Simulation summary

zinc blende ZnSe, Ag interstitial defect (Ag_i); r²SCAN with HSE06 band edges + a hydrogenic model with r²SCAN's band mass (remark: a lower state may be missing; less sure for a partly filled d or f shell; the host's gap may be too narrow); transition level above valence band (+1/0) 2.40 eV; transition level below conduction band (+1/0) 0.02 eV
α-gallia [R-3c], Ar interstitial defect (Ar_i); r²SCAN with HSE06 band edges (remark: the carriers may be the host's own; a lower state may be missing; the host's gap may be too narrow; the carriers probably lie mostly on the host's atoms); transition level above valence band (+2/0) 2.38 eV; transition level below conduction band (+2/0) 2.26 eV
InAlP2 [P-4m2], Mo on Al's site; DD-RSH-CAM (remark: less sure for a partly filled d or f shell); transition level above valence band (+1/0) 1.14 eV; transition level below conduction band (+1/0) 1.24 eV; transition level above valence band (0/-1) 1.72 eV; transition level below conduction band (0/-1) 0.66 eV
Ir atom inserted into amorphous LaAlO3, mean over cells' lowest sites; PBEsol on r²SCAN geometries (remark: not checked against measurements; a learned potential made the glass); transition level above valence band (+3/+2) 1.15 eV; transition level above valence band (+2/+1) 1.35 eV; transition level above valence band (+1/-1) 2.14 eV